beta-cristobalite SiO$_{2}$ [#122], Re$_{Si}$ center, substitution level 1/16
functional: HLE17
remark: doubtful: the run may have ended in a false, metastable or unconverged electronic or spin state
total spin moment per cell: 1.026 μB

L12 AuCu$_{3}$ [#221], Al$_{Cu}$ center, substitution level 1/24
functional: hybrid DFT (HSE06)
substitution energy E$_{sub}$: -0.72 eV

Cs$_{2}$NiH$_{4}$ [#139], (100) facet, slab thickness = 15.2 Å
functional: hybrid DFT (HSE06)
electron affinity (EA): 1.51 eV

Cd$_{3}$Hg$_{3}$SeTe$_{5}$ [#8]
functional: MACE-MPA-0 (machine-learned potential)
ΔH$_{f}$: -0.35 eV per atom

HfRhSi, slab cut parallel to the (100) plane, ~13 Å thick
functional: HISS
calculated electronic band gap: 0.00 eV

CdZn3Te4 [Cm]
functional: DFT (r2SCAN)
calculated electronic band gap: 1.49 eV

Sc$_{2}$Ir$_{3}$Rh$_{3}$B$_{4}$ [#10], Fe$_{Ir}$ center (site 1 of 2), substitution level 1/6
functional: BEEF-vdW
remark: doubtful: it includes the strain energy of another functional's geometry
substitution energy E$_{sub}$: 0.34 eV

Al4PAs3 [Pm], neutral As vacancy (site 3 of 3), 32-atom cell
functional: hybrid DFT (HSE06)
mean radial shift ⟨Δr⟩ of the defect's first neighbours (negative if inward): -0.238 Å
maximum displacement of a host atom from its unrelaxed position: 0.390 Å

Mg$_{6}$Si$_{2}$N [#225]
functional: DFT (PBEsol)
atomic volume: 16.8 Å³ per atom

Sr$_{2}$Ag$_{2}$ZrS$_{5}$ [#12], (010) facet, slab thickness = 7.7 Å
functional: hybrid DFT (HSE06)
surface energy: 0.53 J/m²

NbPtSi [#62], (110) facet, slab thickness = 4.9 Å
functional: hybrid DFT (HSE06)
calculated electronic band gap: 0.00 eV

Ca$_{2}$AgSi$_{3}$ [#69], Sn$_{Si}$ center (site 2 of 2), substitution level 1/12
functional: r2SCAN-L
density of electronic states g(E) within roughly 0.4 eV on either side of the Fermi level: 0.215 states/eV per atom

Pt$_{6}$Pd$_{2}$B [#225], Al$_{Pt}$ center, substitution level 1/24
functional: DFT (r2SCAN)
a-axis length: 8.060 Å
average distance from the impurity site to its closest neighbour: 2.367 Å
change in average atomic volume: -0.244 %

La$_{2}$IrAg [#166], (11$\bar{2}$0) facet, slab thickness = 8.4 Å
functional: SG4
remark: doubtful: it includes the strain energy of another functional's geometry
surface energy: 0.98 J/m²

WMo3P6As2 [Cm]
functional: DFT (r2SCAN)
a-axis length: 11.36 Å
cell parameter along the b axis: 3.188 Å
lattice constant c: 10.14 Å
crystallographic density D$_{x}$: 7.299 g/cm^3
mean nearest-neighbor separation: 2.308 Å
conventional unit-cell parameter β: 90.80 degrees

Y$_{4}$Pd$_{3}$Ge [#25], V$_{Ge}^{×}$ center, 32-atom supercell
functional: r2SCAN+D3(BJ)
density of electronic states g(E) within roughly 0.4 eV on either side of the Fermi level: 0.645 states/eV per atom